{"compound": "La2Ru2Al", "space_group": "Immm", "system": "neutral La-on-Al antisite, 35-atom cell, from the pure elements", "method": "r²SCAN+rVV10", "E_form [eV]": 0.99}
{"compound": "La8Sn5P", "space_group": "I-4", "system": "neutral Sn interstitial, 28-atom cell, from the pure elements", "method": "r2SCAN", "E_form [eV]": 1.05}
{"compound": "trigonal WMo₂VSe₈", "space_group": "P3m1", "system": "neutral native W interstitial, 36-atom cell, chemical potentials of the pure elements", "method": "PET-OMat-S (machine-learned potential)", "remark": "doubtful: it includes the strain energy of another functional's geometry", "E_form [eV]": 3.01}
{"compound": "monoclinic elemental silicon", "space_group": "P2₁/m", "system": "neutral vacancy (site 3 of 9), 36-atom cell, chemical potentials of the pure elements", "method": "PBEsol", "remark": "doubtful: the cell, or its vacuum, may be too small for this result", "E_form [eV]": 2.78}
{"compound": "rhombohedral Al₄PAsSb₂", "space_group": "R3m", "system": "neutral Sb antisite on the P site, 32-atom cell, chemical potentials of the pure elements", "method": "MACE-MPA-0 (machine-learned potential)", "E_form [eV]": 0.64}
{"compound": "orthorhombic Hf₃Zr₃CN₅", "space_group": "Pmm2", "system": "neutral Hf antisite on the Zr site (site 3 of 3), 24-atom cell, chemical potentials of the pure elements", "method": "HSE06", "remark": "doubtful: it includes the strain energy of another functional's geometry", "E_form [eV]": 0.19}
{"compound": "Hf5Nb3CN7", "space_group": "Pm", "system": "neutral Nb vacancy (site 3 of 3), 32-atom cell, from the pure elements", "method": "HSE06", "remark": "doubtful: it includes the strain energy of another functional's geometry", "E_form [eV]": 0.47}
{"compound": "tetragonal IrZnGa₄", "space_group": "I4/mcm", "system": "neutral Ir-site vacancy, 24-atom cell, chemical potentials of the pure elements", "method": "r2SCAN", "E_form [eV]": 2.21}
{"compound": "monoclinic Ga₆AlN₇", "space_group": "Cm", "system": "neutral N-site vacancy (site 1 of 7), 28-atom cell, chemical potentials of the pure elements", "method": "vdW-DF3-opt1", "remark": "doubtful: it includes the strain energy of another functional's geometry", "E_form [eV]": 3.76}
{"compound": "BaP2O4H4", "space_group": "Ccce", "system": "neutral Cu interstitial, 44-atom cell, from the pure elements", "method": "MS-B86bl", "remark": "doubtful: it includes the strain energy of another functional's geometry", "E_form [eV]": 4.11}
{"compound": "trigonal Ba₃ZrCr₂O₉", "space_group": "P3̄m1", "system": "neutral H at an interstitial site, 30-atom cell, chemical potentials of the pure elements", "method": "PBEsol", "remark": "doubtful: the cell's symmetry or starting geometry may have kept it from a lower structure", "E_form [eV]": 2.71}
{"compound": "cubic Mg₂NbIr", "space_group": "F4̄3m", "system": "neutral Mg antisite on the Nb site, 64-atom cell, chemical potentials of the pure elements", "method": "LDA", "remark": "doubtful: it includes the strain energy of another functional's geometry", "E_form [eV]": 0.58}
{"compound": "rhombohedral SrMg₉Y₂", "space_group": "R3̄m", "system": "neutral Y-site vacancy, 48-atom cell, chemical potentials of the pure elements", "method": "LDA", "remark": "doubtful: it includes the strain energy of another functional's geometry", "E_form [eV]": 2.00}
{"compound": "Ge7S2Se3Te2", "space_group": "Cm", "system": "neutral S-on-Te antisite (site 2 of 2), 42-atom cell, from the pure elements", "method": "HSE06", "remark": "doubtful: it includes the strain energy of another functional's geometry", "E_form [eV]": -0.17}
{"compound": "monoclinic K₂TlInO₄", "space_group": "P2/m", "system": "neutral O-site vacancy (next to 2 In and 1 Tl), 32-atom cell, chemical potentials of the pure elements", "method": "MACE-MPA-0 (machine-learned potential)", "E_form [eV]": 3.33}
{"compound": "hexagonal Sc₂AsTe", "space_group": "P6₃/mmc", "system": "neutral native As interstitial, 32-atom cell, chemical potentials of the pure elements", "method": "PET-MAD-S 1.6 (machine-learned potential)", "E_form [eV]": 3.32}